HSE gives GaInSeS (P-3m1, no. 164) a formation energy from the elements of -0.66 eV/atom. r2SCAN+rVV10 predicts that GaCuTeS (Cc, no. 9) has a formation energy from the elements of -0.48 eV/atom. r2SCAN+rVV10 predicts that SbSOF₉ (Pnma, no. 62) has a formation energy from the elements of -2.10 eV/atom. r²SCAN predicts that K₃SiTe₃ (C2/m, no. 12) has a formation energy from the elements of -0.99 eV/atom. r²SCAN predicts that V₅P₂N (Pbam, no. 55) has a formation energy from the elements of -0.98 eV/atom. r²SCAN gives NbCrGe (P-62m) a formation energy from the elements of -0.30 eV/atom. r²SCAN gives BiTh (Pm-3m, no. 221) a formation energy from the elements of -0.66 eV/atom. r²SCAN predicts that PuSb3 (C2/m) has a formation energy from the elements of -0.44 eV/atom. r2SCAN+rVV10 predicts that MnC4H2N8·6H2O (P-1) has a formation energy from the elements of -0.54 eV/atom. r²SCAN gives InLa₄ (I4/m, no. 87) a formation energy from the elements of -0.29 eV/atom. r²SCAN gives RuMg₂H₆ (Fm-3m, no. 225) a formation energy from the elements of -0.40 eV/atom. r²SCAN predicts that Ir₃Ti₄ (P-1, no. 2) has a formation energy from the elements of -0.86 eV/atom. r²SCAN gives Fe8Al3 (R-3m) a formation energy from the elements of -0.17 eV/atom. r²SCAN predicts that Ca₄As₂S (I-42d, no. 122) has a formation energy from the elements of -1.67 eV/atom. r2SCAN+rVV10 gives K2MoS4 (Pnma) a formation energy from the elements of -1.11 eV/atom. HSEsol predicts that Sr3Mg2Al9 (Immm) has a formation energy from the elements of -0.22 eV/atom. r²SCAN gives σ-AlTa₂ a formation energy from the elements of -0.30 eV/atom. In the lab, it shows a formation enthalpy of -34.2 kJ/mol (298 K, Knudsen effusion mass spectrometry). r²SCAN predicts that Y₂Se₃ (Fddd, no. 70) has a formation energy from the elements of -2.20 eV/atom. r²SCAN gives EuMnO3 (Pnma) a formation energy from the elements of -2.75 eV/atom. r2SCAN+rVV10 gives Pb3TiO5 (Pmmn) a formation energy from the elements of -2.00 eV/atom. r²SCAN gives Ba4Cr3O10 (I4/mmm) a formation energy from the elements of -2.64 eV/atom. r²SCAN predicts that TlTi₂C MAX phase has a formation energy from the elements of -0.68 eV/atom. r²SCAN predicts that BeGeAs₂ (I-42d, no. 122) has a formation energy from the elements of -0.24 eV/atom. r²SCAN predicts that PtBaGe (P2₁3, no. 198) has a formation energy from the elements of -1.02 eV/atom.